First-principles data

Crystal	Space group	Case	Theory	Remark	Result
clean Si(001)-2×1, strained by +3.0% in its plane	-	reaction Sn (second layer) + Si (top layer) → Sn (top layer) + Si (second layer) (direct exchange between the top two layers; the two bonded atoms swap places directly, with no adatom or vacancy to help), 2.51 nm² cell	transition-state theory on rev-vdW-DF2//r²SCAN+rVV10	not checked against measurements	log10[k(400 °C)/s⁻¹] 4.9; log10[k(600 °C)/s⁻¹] 6.8; log10[k(800 °C)/s⁻¹] 8.0; log10[k(1000 °C)/s⁻¹] 8.8
interfacial Mn in the Ru(0001)/Ti-TiN(111) coincidence interface (Ti-terminated TiN)	-	one solute atom per 1.01 nm², matched at 16:13 surface cells, rotated by 13.9°, TiN strained by 0.3% and 0.3%	r2SCAN meta-GGA	not checked against measurements; an idealized interface, with no sites tried inside the TiN; the conductor would break within itself first	free-surface segregation energy in ruthenium, solute on the Ru fracture surface, referenced to a bulk substitutional site (negative if bound) -0.70 eV
a-In–Ga–Zn–O with cation ratio In:Ga:Zn = 1:3:2	-	Ga atom (with a share of the trapped electrons; neighbours O at 1.90, 1.92 and 1.93 Å; nearest metal Ga at 2.57 Å; 1.55 Å from the defect) at an O vacancy (charge 0; the missing O was bonded to 2 Ga and 1 Zn; nearest metals Ga at 1.5 Å, Ga at 1.8 Å, Zn at 2.7 Å, Ga at 3.4 Å and Zn at 3.5 Å)	r2SCAN meta-GGA	a learned potential made the glass	change in s-orbital occupation in the atomic sphere relative to the same atom in the defect-free structure 0.07
corundum (Al<sub>2</sub>O<sub>3</sub>)	-	N–Ga complex (N<sub>O</sub>–Ga<sub>Al</sub>), charge -1, atom: Ga with 1 N at 1.83 Å and 5 O at 1.92 to 2.13 Å, part of the defect	r2SCAN meta-GGA	-	ground-state partial charge on gallium from Bader analysis 1.88 e
O-vacancy defect in an a-Ga-Zn-O film composition of Ga:Zn = 1:1 (atomic)	-	162-atom sample no. 3	HSE06 + transition-state theory with r²SCAN prefactors	a learned potential made the glass; not checked against measurements	trap-limited defect diffusivity at 100 °C as log10(D in cm²/s), E<sub>F</sub> at the CBM, trapping in charge state 0 -25.5; trap-limited defect diffusivity at 200 °C as log10(D in cm²/s), E<sub>F</sub> at the CBM, trapping in charge state 0 -19.9; trap-limited defect diffusivity at 300 °C as log10(D in cm²/s), E<sub>F</sub> at the CBM, trapping in charge state 0 -16.2; trap-limited defect diffusivity at 400 °C as log10(D in cm²/s), E<sub>F</sub> at the CBM, trapping in charge state 0 -13.7
the gas-phase dissociation Ir(Me-amd)(CO)2⁺ → Ir(Me-amd)(CO)⁺ + CO	-	Me-amd: N,N'-dimethylacetamidinato	ωB97M-V//ωB97X-D3(BJ)	not checked against measurements	reaction energy for dissociation at 0 K 2.15 eV
bare Cu(111)	-	reaction RuO4 → RuO3* + O* at a full inhibitor layer of benzotriazole (bound by benzotriazole → C6H4N3* + ½ H2; 4.7 per nm²), less one molecule per cell,, 1.48 nm² cell, gas at 10 Pa	transition-state theory on rev-vdW-DF2//r²SCAN+rVV10	not checked against measurements; from a constrained structure, not a true saddle; its electronic state is in doubt; the adsorbed precursor is ionized, so this holds only at about one per cell; the inhibitors move aside, over an unknown barrier; the rate leaves out the wait in a deeper state, so may be far too fast; the top may be a constrained point on the way into the layer; with estimated vibrations	lg(r<sub>net</sub> / s⁻¹) per site, competing pathways excluded, T = 150 °C 1.8; lg(r<sub>net</sub> / s⁻¹) per site, competing pathways excluded, T = 250 °C -0.6; lg(r<sub>net</sub> / s⁻¹) per site, competing pathways excluded, T = 350 °C -2.5
aqueous conversion of [MoO2(C2HO4)2(H2O)2] (distorted octahedral, singlet, ligand bound by 2 carboxyl O, protonated at carboxyl O ×2) to [MoO2(C2HO4)2(H2O)] (octahedral, singlet, ligand bound by 3 carboxyl O, protonated at carboxyl O ×2)	-	balanced by liquid water; ligand, in any protonation state: oxalate	LC-ωPBE-D3(BJ)/SMD//B3LYP-D4 with no outer waters	not checked against measurements	change in standard Gibbs free energy at 25 °C -17.1 kJ mol⁻¹
diamond (C)	-	substitutional Co dopant, charge +1, no free-carrier scattering, 1e20 defects/cm³	PBEsol (partly with r²SCAN force constants) + T-matrix and Boltzmann transport	the same calculation in r2SCAN missed its lab check on dopants that give free carriers; from a small supercell, whose images affect the defect strongly	average inverse phonon lifetime due to defects at 4 THz 1.5 ns⁻¹; average inverse phonon lifetime due to defects at 6 THz 27 ns⁻¹; average inverse phonon lifetime due to defects at 8 THz 670 ns⁻¹; average inverse phonon lifetime due to defects at 12 THz 55 ns⁻¹; average inverse phonon lifetime due to defects at 16 THz 98 ns⁻¹; average inverse phonon lifetime due to defects at 24 THz 100 ns⁻¹
a-InGaZnO<sub>4</sub> model prepared by cooling at 3 K/ps	-	In atom (bonded to 4 O; 2.66 Å from the defect) at interstitial H (charge +1; as a hydroxyl; nearest metals Zn at 2.4 Å, Zn at 2.5 Å, In at 2.7 Å, Ga at 2.7 Å and Zn at 2.8 Å)	LAK on r²SCAN geometries	such values missed their lab check, which had only other elements; a learned potential made the glass; includes a lasting rearrangement of the glass	¹¹⁵In quadrupolar coupling constant C_Q -293 MHz
elementary step CCHCCHCHO* + * → CCHCCHCO* + H* on Ru(0001)	-	-	r²SCAN+rVV10//rev-vdW-DF2	the same calculation in rev-vdW-DF2 missed its lab check	activation energy (E<sub>a</sub>) relative to the adsorbed reactant state 0.15 eV
a-Si<sub>3</sub>N<sub>4</sub> with 4.3 NH<sub>2</sub>/nm² and 4.3 NH/nm²	-	reaction Ru(tmm)(CO)3 → Ru(tmm)(CO)2* + CO (Ru(tmm)(CO)3 = tricarbonyl(trimethylenemethane)ruthenium) at a full inhibitor layer of acetic acid (bound by AcOH + NH2* → C2H3O2* + NH3; 4.3 per nm²), 1.16 nm² cell	r²SCAN+rVV10	not checked against measurements; its edge-sharing tetrahedra may be unusually reactive; one patch of a glass that a learned potential made; the slab has a lower form	reaction energy from the separated reactants to the separated products 1.38 eV
saddle point of the gas-phase TiCl<sub>4</sub> + (CH<sub>3</sub>)<sub>3</sub>CNH<sub>2</sub> → Ti((CH<sub>3</sub>)<sub>3</sub>CNH)Cl<sub>3</sub> + HCl protolysis step	-	singlet path	ωB97X-D3(BJ)	-	breaking Ti–Cl bond length 3.00 Å; breaking-bond Ti-Cl MBO 0.32; breaking H–N bond length 1.43 Å; breaking-bond H-N MBO 0.24; incipient Ti–N bond distance 1.93 Å; Mayer's bond order for the nascent titanium-nitrogen bond 0.94
bixbyite Y<sub>2</sub>O<sub>3</sub>	-	interstitial Cl	r2SCAN meta-GGA	the guest may have taken a host atom's site	chlorine Bader net charge at a total defect charge of +1 -0.78 e; chlorine Bader net charge at a total defect charge of -1 -0.80 e
Ta(CH<sub>3</sub>O)<sub>5</sub>/Al(C<sub>2</sub>H<sub>5</sub>)<sub>3</sub> thermal ALD of Al<sub>3</sub>Ta (Ta(CH<sub>3</sub>O)<sub>5</sub> dosed first) on Al-terminated Al<sub>3</sub>Ta(110)	-	doses: 10 Pa for 2 s then 100 Pa for 10 s, with 5 s purges	a mean-field microkinetic model on rev-vdW-DF2 (worse than guessing on published processes)	this model missed its lab check; the model has no sink for the precursor's carbon, so any that stays limits growth; saturation is unsure, as dense layers rebuild the surface; no growth of Al3Ta, with solid Al2O3 favoured; that may be false, as this functional puts deposition too far uphill; the co-reactant alone keeps depositing its own metal; not yet steady; a gap in growth may be false, as a full layer can jam in the model	net growth per cycle (GPC) of Al at 400 °C 0.00 atoms/nm²; net growth per cycle (GPC) of Ta at 400 °C 0.00 atoms/nm²
monoclinic HfO<sub>2</sub>	-	vacancy–La complex (V<sub>O</sub>–La<sub>Hf</sub>), on the O site with 3 Hf neighbours at a mean 2.08 Å, net spin 0 μB at charge -1 and 1 μB at charge -2	DD-r²SCAN	such barriers missed their lab check, and real ones can be far lower	classical barrier for electron capture at charge state -1 (configuration-coordinate diagram) 0.01 eV; Marcus barrier for conduction-band electron capture by the -1 charge state 0.02 eV
fragmentation of vapor-phase BCl<sub>2</sub>(AsH<sub>3</sub>) on electron capture into a structurally rearranged BCl(AsH<sub>3</sub>)⁻ ion and a neutral chlorine atom	-	-	ωB97M-V//ωB97X-D3(BJ)	not checked against measurements	thermochemical threshold E<sub>th</sub>(0 K) 0.70 eV
TiN	#225	cleavage along the (111) plane, cut between atomic planes 1.22 Å apart, with N outermost on one side and Ti on the other	r2SCAN meta-GGA	r2SCAN probably overstates the clean faces' magnetism	traction at a rigid opening displacement of 0.15 Å 30.6 GPa; traction at a rigid opening displacement of 0.3 Å 51.0 GPa; traction at a rigid opening displacement of 0.45 Å 62.4 GPa; traction at a rigid opening displacement of 0.6 Å 67.2 GPa; traction at a rigid opening displacement of 0.67 Å 67.7 GPa; traction at a rigid opening displacement of 0.8 Å 66.4 GPa
water-induced Ti–N bond breaking at an oxidized titanium nitride surface under aqueous conditions (cluster model: Ti(OH)<sub>3</sub>-NHTi(OH)<sub>3</sub>)	-	3 further explicit waters, in pure water, hydrolysis	PBE0-D3(BJ)/SMD//B3LYP-D4	this method missed its lab check; the change with temperature is unreliable; the metal has fewer neighbors than in many solids, so may react far more easily than its film; the metal may hold too few waters; ωB97M-V's barriers on metals are below measured ones; forms with a further bridge, which can be much lower, were left out	log10 k (Eyring, per bond, k in s⁻¹, 80 °C, pure water) 10.4; log10 k (Eyring, per bond, k in s⁻¹, 160 °C, pure water) 10.2
gaseous BCl(NMe2)	-	name: chloro(dimethylamido)boron	ωB97X-D3(BJ)	-	B–Cl interatomic distance 1.758 Å; B–N interatomic distance 1.379 Å; chlorine–boron–nitrogen angle 126 °
first transition state of Si-Ge bond breaking in the aqueous etching of SiGe by HF (modeled with the SiH<sub>2</sub>(OH)-GeH<sub>3</sub> cluster)	-	3 further explicit waters, etchant at 1 mol/L, associative path; at this point: Si-F forms and 2 H transfers	B3LYP-D4/C-PCM	-	Si–Ge distance to the leaving group 2.404 Å; unsigned wavenumber of the imaginary mode 553 cm⁻¹; Si···F distance for the bond being formed 1.944 Å; ∠(forming bond, bond to LG) 84 °
Dy2O3	Ia-3	interstitial Zn	HSE06 hybrid DFT	a lower state may be missing; a charge may not be stable; this method missed its lab check	lowest charge state that is stable -2 e
Mo	#229	interstitial He, most stable site, He next to 4 Mo	r2SCAN meta-GGA	-	He vibrational energy ħω (lowest of three modes, frozen host lattice) 55 meV; second-lowest of the three local vibrational mode energies of He (host atoms fixed) 61 meV; highest vibrational mode energy ħω of He (host atoms fixed) 61 meV
SiCl<sub>2</sub>I<sub>2</sub> adsorbed on the silicon-terminated (021) face of the C49 polymorph of TiSi<sub>2</sub> (a axis shortest, b axis longest)	-	-	detailed balance with unit sticking on optB88-vdW//rev-vdW-DF2	the same calculation in rev-vdW-DF2 missed its lab check on binding energies	log₁₀ of the desorption rate coefficient in s⁻¹ at 200 °C 10.1; log₁₀ of the desorption rate coefficient in s⁻¹ at 300 °C 11.2; log₁₀ of the desorption rate coefficient in s⁻¹ at 400 °C 11.9
zinc-blende AlAs	#216	Si incorporated on the As sublattice, charge -1, no free-carrier scattering, 1e20 defects/cm³	HSE06 (partly with r²SCAN force constants) + T-matrix and Boltzmann transport	the same calculation in r2SCAN missed its lab check on dopants that give free carriers; the defect's scattering is probably a little low	300 K lattice thermal conductivity with phonon MFPs boundary-limited to 20 nm 8.41 W m-1 K-1; 300 K lattice thermal conductivity with phonon MFPs boundary-limited to 100 nm 21.0 W m-1 K-1; 300 K lattice thermal conductivity with phonon MFPs boundary-limited to 1000 nm 44.3 W m-1 K-1
gas-phase dissociative electron attachment e⁻ + SnH3(NHMe) → SnH2(NHMe)⁻ + H	-	-	PBE0-D3(BJ)//ωB97X-D3(BJ)	not checked against measurements	thermochemical threshold E<sub>th</sub>(0 K) 1.16 eV
O-doped puckered SnS monolayer, O on the S sublattice, free-standing	-	-	rev-vdW-DF2	the same atoms are lower as another defect; one charge is never the lowest in HSE06 (negative U); such values missed their lab check	charge-state transition level (-2/-1) referenced to the VBM 1.85 eV; charge-state transition level (-2/-1) under the CBM -0.34 eV; Fermi-level position of the -1/-2 charge-state transition, with the vacuum level as zero -2.95 eV
Cu<sub>2</sub>O(100) surface bearing 5.6 bridging OH groups per nm², representing the native oxide of copper	-	reaction Mo(C6H6)2 → C12H11Mo* + H* (by C-H scission), 1.43 nm² cell	optB88-vdW//r²SCAN+rVV10	r2SCAN+rVV10 missed its lab check on barriers; a lower path may exist; a structure isn't fully relaxed	E<sub>TS</sub> − E(separated reactants) 0.71 eV
cleavage of the NiBr–NH<sub>2</sub> bond in gas-phase NiBr(NH<sub>2</sub>)	-	-	CCSD(T)//ωB97X-D3(BJ)	not checked against measurements	bond cleavage energy at 0 K 3.12 eV
a-In-Ga-O (cation ratio In:Ga = 1:5)	-	O vacancy holding one H (charge 0; as H on metal; the missing O was bonded to 1 In and 2 Ga; nearest metals Ga at 1.8 Å, Ga at 2.0 Å, In at 2.1 Å, Ga at 3.6 Å and Ga at 3.6 Å)	HSE06 hybrid DFT	not checked against measurements; a learned potential made the glass; it may ionize in a larger cell	energy with respect to the mean of the two adjacent charge states (positive means this state is never stable) 0.28 eV
TiAlN<sub>2</sub>	#141	Ag incorporated on the Al sublattice, an ordered alloy	PBEsol on r²SCAN geometries	not checked against measurements	E<sub>sol</sub>(Ag), μ_Ag = E<sub>bulk</sub>(Ag), μ_Al = E<sub>bulk</sub>(Al) 5.39 eV
zinc-blende BP	#216	O incorporated on the P sublattice, charge +1, no free-carrier scattering, 1e20 defects/cm³, 300 K, relaxation-time approximation	HSE06 (partly with r²SCAN force constants) + T-matrix and Boltzmann transport	the same calculation in r2SCAN missed its lab check on dopants that give free carriers	phonon frequency at 50% cumulative lattice thermal conductivity 3.6 THz; mean free path below which phonons carry 50% of the heat 740 nm